When a thin film exposing the (110) face of Sn4Zn2Sr3 (about 9 Å thick (on the ordered crystal's own axes), with Pb for the outermost Sn) is calculated with PBEsol, the average nearest-neighbor distance is 2.921 Å, the thickness excluding van der Waals radii is 7.340 Å and the nearest-neighbour distance from a substitution site to the rest of the slab is 2.740 Å.
When a (100)-oriented surface of AlB2N2P in I-4m2, No. 119 (8.9 Å film) is calculated with r²SCAN, the surface energy is 1.44 J/m².
We ran r²SCAN on WTaSSe3 in P-3m1, No. 164 and found that its N(E) within ~0.4 eV of EF is 0.321 states/eV per atom.
We ran GFN1-xTB (tight binding) on WMoNb2Se8 in Pmm2, No. 25 and found that its volume per atom is 18.5 Å^3/atom.
When InAlSc4N6 in Cmmm, No. 65 is calculated with PBEsol, the θD from elastic constants is 796.0 K.
We ran r²SCAN on a (101)-oriented surface of GaBaSbF in P4/nmm, No. 129 (8.3 Å film) and found that its ionization energy is 3.99 eV.
When Br substituting for Se (site 1 of 3) in TaW3S2Se6 in Pmm2 (1 in 12) is calculated with rVV10, the N(E) within ~0.4 eV of EF is 0.276 states/eV per atom.
When neutral B in an interstitial position (B_i) in ZnPt3Ba2Si4 in P-4m2, No. 115 (30-atom cell) is calculated with HSE12s, the N(E) within ~0.4 eV of EF is 0.357 states/eV per atom.
When neutral Hf on the Bi site (Hf_Bi) in Bi2ZnZr3Hf3 in P31m, No. 157 (27-atom cell) is calculated with HSE06, the N(E) within ~0.4 eV of EF is 0.520 states/eV per atom.
When VZr2Hf4Sb2 in Amm2, No. 38 is calculated with LDA, the calculated bandgap energy is 0.00 eV.
When the (110) surface of MgPtPdAl in F-43m (17.4 Å film) is calculated with optB88-vdW, the E_vac − EF is 4.27 eV.
We ran HSE06 on the (0001) surface of Mn2Ga2Si in P-3m1 (10.0 Å film) and found that its magnetic moment per atom is 1.47 μB/atom.
When a (100)-oriented surface of Ni8Pt in I4/mmm, No. 139 (3.7 Å film) is calculated with HSEsol, the calculated bandgap energy is 0.00 eV.
When GaKPo2 in I4/mcm, No. 140 is calculated with PET-MAD-S 1.6 (machine-learned potential), the volume per atom is 34.4 Å^3/atom.
When a Re dopant on a Cu site (Re_Cu) in stannite-type ZnCu2SiTe4 (1 in 10) is calculated with PBEsol+SOC (remark: doubtful: the moment doesn't fit the electron count, so bands are partly filled on this k-mesh), the total magnetic moment per cell is 1.462 μ_B, the largest single-site spin moment (m_max) is 0.698 μ_B and the maximum absolute local orbital moment is 0.104 μ_B.
We ran r²SCAN-L on InTi2ScC in P2/m, No. 10 and found that its N(E) within ~0.4 eV of EF is 0.699 states/eV per atom.